{"formula": "PbLuO2F", "sg": "Pnma", "case": "compare: mixture", "xc": "LDA against the same mixture", "formation energy with respect to competing phases (LDA) [meV/atom]": 39}
{"formula": "SnP", "sg": "P63/mmc", "case": "compare: mixture", "xc": "LDA against the same mixture", "formation energy with respect to competing phases (LDA) [meV/atom]": 147}
{"formula": "TaReGe", "sg": "Ima2", "case": "compare: mixture", "xc": "LDA against the same mixture", "formation energy with respect to competing phases (LDA) [meV/atom]": 40}
{"formula": "CaNi3In2", "sg": "P6/mmm", "case": "compare: mixture", "xc": "LDA against the same mixture", "formation energy with respect to competing phases (LDA) [meV/atom]": 1}
{"formula": "Na3InThO5", "sg": "Cm", "case": "compare: mixture", "xc": "LDA against the same mixture", "formation energy with respect to competing phases (LDA) [meV/atom]": 64}
{"formula": "W4MoC5", "sg": "P-6m2", "case": "compare: mixture", "xc": "LDA against the same mixture", "formation energy with respect to competing phases (LDA) [meV/atom]": 1}
{"formula": "Mg3BeSe4", "sg": "I-42m", "case": "compare: mixture", "xc": "LDA against the same mixture", "formation energy with respect to competing phases (LDA) [meV/atom]": 34}
{"formula": "K3Sc3Zr2O10", "sg": "Cmcm", "case": "compare: mixture", "xc": "LDA against the same mixture", "formation energy with respect to competing phases (LDA) [meV/atom]": 21}
{"formula": "SmAg4In", "sg": "F-43m", "case": "compare: mixture", "xc": "LDA against the same mixture", "formation energy with respect to competing phases (LDA) [meV/atom]": -5}
{"formula": "NaCu3O4", "sg": "Pm-3n", "case": "compare: mixture", "xc": "LDA against the same mixture", "formation energy with respect to competing phases (LDA) [meV/atom]": -20}
{"formula": "NaCaSbO4", "sg": "P2/m", "case": "compare: mixture", "xc": "LDA against the same mixture", "formation energy with respect to competing phases (LDA) [meV/atom]": 4}
{"formula": "Ru8B7P", "sg": "Amm2", "case": "compare: mixture", "xc": "LDA against the same mixture", "formation energy with respect to competing phases (LDA) [meV/atom]": 31}